* cubic BTO [#221], uniaxially strained by -2.4% along [110], zero transverse strain: r2SCAN energy relative to the unstrained structure 8.351 meV/atom, σ (uniaxial, tension positive) -8.997 GPa
* rhombohedral Ga₄InP₃As₂ [#160], uniaxial strain ε = +2% along [0001]: GFN1-xTB (tight binding) energy relative to the unstrained structure 3.154 meV/atom, σ (uniaxial, tension positive) 2.149 GPa
* orthorhombic Ti₃SrBa₂O₉ [#65], uniaxial strain ε = +0.8% along [100]: rigid-ion Morse (force field) energy relative to the unstrained structure 0.582 meV/atom, σ (uniaxial, tension positive) 1.874 GPa
* CoNi3Si8 [Pm-3m], +0.5% biaxial strain in the (001) plane: r2SCAN energy relative to the unstrained structure 0.398 meV/atom, half-trace of the in-plane stress tensor (compression negative) 1.133 GPa
* trigonal ordered GaP₀.₅As₀.₅ [#156], uniaxial strain ε = -0.8% along [0001]: PET-OMat-S+D3(BJ) (machine-learned potential) energy relative to the unstrained structure 0.631 meV/atom, σ (uniaxial, tension positive) -1.199 GPa
* orthorhombic NiFe₃B₂ [#63], biaxially strained by -1% in the (001) plane: PET-OMat-S (machine-learned potential) energy relative to the unstrained structure 2.200 meV/atom, half-trace of the in-plane stress tensor (compression negative) -3.937 GPa
* orthorhombic-I HfO2 [Pbca], -1.6% biaxial strain in the (001) plane: CHGNet 0.3.0 (machine-learned potential) energy relative to the unstrained structure 6.771 meV/atom, half-trace of the in-plane stress tensor (compression negative) -5.743 GPa
* tetragonal Cd₃Pb₃S₂Se₄ [#99], biaxially strained by -0.8% in the (110) plane: PET-OMat-S (machine-learned potential) energy relative to the unstrained structure 1.370 meV/atom, half-trace of the in-plane stress tensor (compression negative) -1.043 GPa
* orthorhombic silica [#33], +0.75% [100]/[010] shear strain: non-SCC DFTB (tight binding) energy relative to the unstrained structure 0.064 meV/atom, shear stress τ 0.196 GPa
* Zn2SSe [P3m1], -1.5% uniaxial strain along [11-20]: Stillinger-Weber (force field) energy relative to the unstrained structure 1.280 meV/atom, σ (uniaxial, tension positive) -1.286 GPa
* Bi3Se4 [R-3m], -0.8% uniaxial strain along [1-100]: r2SCAN+rVV10 (remark: doubtful) energy relative to the unstrained structure -0.120 meV/atom
* monoclinic CoFe₃B₄ [#6], biaxially strained by -1.5% in the (001) plane: PET-OMat-S (machine-learned potential) energy relative to the unstrained structure 4.965 meV/atom, half-trace of the in-plane stress tensor (compression negative) -6.759 GPa
* zinc-blende ZnSe [#216], biaxially strained by -4.5% in the (001) plane: Stillinger-Weber (force field) energy relative to the unstrained structure 30.25 meV/atom, half-trace of the in-plane stress tensor (compression negative) -5.471 GPa
* zinc-blende BeS [F-43m], -0.75% uniaxial strain along [001]: LDA energy relative to the unstrained structure 0.370 meV/atom, σ (uniaxial, tension positive) -0.950 GPa
* SrRuO3 [I4/mcm], +0.75% uniaxial strain along [100]: PET-OMat-S (machine-learned potential) energy relative to the unstrained structure 0.381 meV/atom, σ (uniaxial, tension positive) 1.238 GPa
* monoclinic WHfO₅ [#6], biaxially strained by +1.5% in the (100) plane: PBEsol energy relative to the unstrained structure 3.588 meV/atom, half-trace of the in-plane stress tensor (compression negative) 3.233 GPa
* tetragonal ordered Zr₀.₅Hf₀.₅O₂ [#115], biaxially strained by -1% in the (001) plane: PBE energy relative to the unstrained structure 4.144 meV/atom, half-trace of the in-plane stress tensor (compression negative) -5.632 GPa
* Ni3Sn2Bi2 [C2/m], +3% biaxial strain in the (001) plane: PET-OMAD-S (machine-learned potential) energy relative to the unstrained structure 11.37 meV/atom, half-trace of the in-plane stress tensor (compression negative) 3.078 GPa
* orthorhombic Be₃HgCdSe₅ [#44], uniaxial strain ε = -2.4% along [100]: vdW-DF2 (remark: doubtful: it includes the strain energy of another functional's geometry) energy relative to the unstrained structure 23.74 meV/atom
* monoclinic AlGaIn₂N₄ [#8], uniaxial strain ε = -2% along [100]: GFN1-xTB (tight binding) energy relative to the unstrained structure 1.750 meV/atom, σ (uniaxial, tension positive) -2.014 GPa
* rhombohedral MnCdSe₂ [#166], uniaxially strained by +1.5% along [0001], zero transverse strain: MACE-MPA-0 (machine-learned potential) energy relative to the unstrained structure 1.496 meV/atom, σ (uniaxial, tension positive) 1.433 GPa
* tetragonal Pb₃Eu [#123], +3.6% [110]/[001] shear strain: MACE-MPA-0 (machine-learned potential) energy relative to the unstrained structure 2.714 meV/atom, shear stress τ 0.790 GPa
* corundum-type indium(III) oxide [#167], uniaxial strain ε = +1.5% along [112̄0]: PET-OMat-S (machine-learned potential) energy relative to the unstrained structure 1.648 meV/atom, σ (uniaxial, tension positive) 2.672 GPa
* hexagonal ordered Hg₀.₅Zn₀.₅S [#186], +2.25% [11̄00]/[0001] shear strain: PET-MAD-S 1.6 (machine-learned potential) energy relative to the unstrained structure 0.664 meV/atom, shear stress τ 0.414 GPa
* orthorhombic RuWNb₂O₈ [#35], biaxially strained by +2% in the (001) plane: PET-OMat-S (machine-learned potential) energy relative to the unstrained structure 9.148 meV/atom, half-trace of the in-plane stress tensor (compression negative) 6.199 GPa
* orthorhombic BiGaNi₂ [#31], biaxially strained by +1.6% in the (001) plane: MACE-MPA-0 (machine-learned potential) energy relative to the unstrained structure 2.310 meV/atom, half-trace of the in-plane stress tensor (compression negative) 1.462 GPa
* cubic BST50 [#225], (001) in-plane biaxial strain of +4.5%, no out-of-plane cell relaxation: PBE energy relative to the unstrained structure 53.39 meV/atom, half-trace of the in-plane stress tensor (compression negative) 13.69 GPa
* ScGa3O6 [Cm], +1.6% biaxial strain in the (001) plane: PET-OMat-S (machine-learned potential) energy relative to the unstrained structure -4.968 meV/atom, half-trace of the in-plane stress tensor (compression negative) -1.774 GPa
* trigonal lanthanum lutetium oxide [#156], biaxially strained by -1% in the (0001) plane: PET-OMat-S (machine-learned potential) energy relative to the unstrained structure 2.384 meV/atom, half-trace of the in-plane stress tensor (compression negative) -2.623 GPa
* C16 Zr2Ni [I4/mcm], -1.5% biaxial strain in the (100) plane: CHGNet 0.3.0 (machine-learned potential) energy relative to the unstrained structure 1.186 meV/atom, half-trace of the in-plane stress tensor (compression negative) -0.630 GPa
* monoclinic ordered InP₀.₇₅As₀.₂₅ [#8], (001) in-plane biaxial strain of +1.5%, no out-of-plane cell relaxation: GFN1-xTB (tight binding) energy relative to the unstrained structure 5.165 meV/atom, half-trace of the in-plane stress tensor (compression negative) 1.988 GPa
* orthorhombic ordered Zr₀.₇₅Hf₀.₂₅O₂ [#38], biaxially strained by -0.75% in the (001) plane: MACE-MPA-0+D3(BJ) (machine-learned potential) energy relative to the unstrained structure 2.181 meV/atom, half-trace of the in-plane stress tensor (compression negative) -4.127 GPa